First-principles data

formula  space group  method  result
Fe2Eu2Ge2C  C2/m, monoclinic  r²SCAN  EFG tensor eigenvalue Vzz for Ge 13.5 ×10²¹ V/m²; EFG asymmetry (Ge) 0.42; magnitude of the Ge quadrupole coupling constant 64.1 MHz; highest nuclear quadrupole resonance frequency of germanium 10.5 MHz; EFG tensor eigenvalue Vzz for C -2.74 ×10²¹ V/m²; EFG asymmetry (C) 0.26
Ga2Ag2Mg2Ba  R-3m, rhombohedral  r²SCAN  magnitude of the Mg quadrupole coupling constant 2.08 MHz; highest nuclear quadrupole resonance frequency of magnesium 0.623 MHz; EFG tensor eigenvalue Vzz for Ag 5.16 ×10²¹ V/m²; EFG asymmetry (Ag) 0.00; EFG tensor eigenvalue Vzz for Ga -1.58 ×10²¹ V/m²; EFG asymmetry (Ga) 0.00
AcZn3Rb2F12  R-3m, rhombohedral  HSE06  largest unsigned sphere-projected magnetic moment among zinc sites 0.10 Bohr magnetons
Au2Pd5Sc  Pbam, orthorhombic  r²SCAN  absorption cross section per unit volume of a small sphere in water from 400 to 700 nm 15 μm²/μm³; absorption cross section per unit volume of a small sphere in water from 700 to 1350 nm 4.1 μm²/μm³